Calculated properties

[PET-MAD-S 1.6 (machine-learned potential)] Li4Br3Cl (Pm-3m): enthalpy of formation = -1.89 eV/atom
[PET-OMat-S (machine-learned potential)] intermetallic Fe3Pt2Co3 (P-4m2): enthalpy of formation = -0.10 eV/atom
[MACE-MPA-0 (machine-learned potential)] SnSiGe2 (P3m1): enthalpy of formation = 0.08 eV/atom
[GGA-PBE] CoAl2 (P-3m1): enthalpy of formation = -0.22 eV/atom
[PET-OMat-S (machine-learned potential)] Cr3S4 (chromium sulfide), atomically thin sheet: enthalpy of formation = -0.59 eV/atom
[MACE-MPA-0 (machine-learned potential)] tantalum carbide (TaC) (P-62m): enthalpy of formation = -0.14 eV/atom [observed: TaC (Fm-3m): formation enthalpy = -34.3 kcal/mol (298 K)]
[GGA-PBEsol] intermetallic TiMoAl2 (Amm2): enthalpy of formation = -0.25 eV/atom
[SCAN] HfMoN2 (hafnium molybdenum nitride) (P-6m2): enthalpy of formation = -1.02 eV/atom
[LDA] BaPbZr2O6 (Pmm2) (remark: doubtful: it includes the strain energy of another functional's geometry): enthalpy of formation = -3.35 eV/atom
[r²SCAN] Ti2Nb3MoN6 (titanium niobium molybdenum nitride) (Cm) (remark: doubtful: it includes the strain energy of another functional's geometry): enthalpy of formation = -1.23 eV/atom
[r²SCAN] Co2Ni (Cm): enthalpy of formation = -0.02 eV/atom
[GGA-PBE] Zr6Ni16SiAs6 (Fm-3m): enthalpy of formation = -0.62 eV/atom
[GGA-PBEsol] Sn2SbAuS5 (P3m1) (remark: doubtful: it includes the strain energy of another functional's geometry): enthalpy of formation = -0.20 eV/atom
[LDA] Mo5Ge3 (molybdenum germanide) (I4/mcm) (remark: doubtful: it includes the strain energy of another functional's geometry): enthalpy of formation = -0.17 eV/atom
[GGA-PBE] AuCu5I6 (gold copper iodide) (P3m1) (remark: doubtful: it includes the strain energy of another functional's geometry): enthalpy of formation = -0.10 eV/atom
[SevenNet-l3i5 (machine-learned potential)] TaV2C3 (tantalum vanadium carbide) (P-6m2): enthalpy of formation = -0.30 eV/atom
[r²SCAN] Sr2NbPbO6 (strontium niobium lead oxide) (P4/mmm): enthalpy of formation = -2.56 eV/atom
[GGA-PBEsol] YGe2NbO8 (I-4): enthalpy of formation = -2.43 eV/atom
[GGA-PBE] intermetallic Pt3Cd3Al2 (Pmm2): enthalpy of formation = -0.36 eV/atom
[GGA-PBEsol] GeY2S4 (I-4m2) (remark: doubtful: it includes the strain energy of another functional's geometry): enthalpy of formation = -1.54 eV/atom
[PBE+U] BaCaFe4O7 (Cc): enthalpy of formation = -2.12 eV/atom
[PET-OMat-S (machine-learned potential)] In2AsSb (P-4m2): enthalpy of formation = -0.16 eV/atom
[PET-OMAD-S (machine-learned potential)] Ag2SnPbI6 (silver tin lead iodide) (P4/m): enthalpy of formation = -0.20 eV/atom
[GGA-PBEsol] TaNb4As5 (C2/m): enthalpy of formation = -0.32 eV/atom
[revTPSS] Zn2SeTe (Pmmm) (remark: doubtful: it includes the strain energy of another functional's geometry): enthalpy of formation = -0.24 eV/atom
[GGA-PBE] Pr2Mn9B2C4 (P6/mmm): enthalpy of formation = 0.01 eV/atom
[MACE-MPA-0 (machine-learned potential)] BiAs3Se3Te3, atomically thin sheet: enthalpy of formation = -0.11 eV/atom
[GGA-PBE] Ti3Ta3C4Si2 (P3m1): enthalpy of formation = -0.77 eV/atom
[r²SCAN] Co2NiRh2CuAl6 (Pmm2) (remark: doubtful: it includes the strain energy of another functional's geometry): enthalpy of formation = -0.72 eV/atom
[GGA-PBEsol] ZrTi2PdSi4 (zirconium titanium palladium silicide) (Pm): enthalpy of formation = -0.67 eV/atom
[r²SCAN] GeSi5C5Sn (Cm) (remark: doubtful: it includes the strain energy of another functional's geometry): enthalpy of formation = 0.22 eV/atom
[PET-OMat-S (machine-learned potential)] Mg6Zn2PN (P4/mmm): enthalpy of formation = -0.12 eV/atom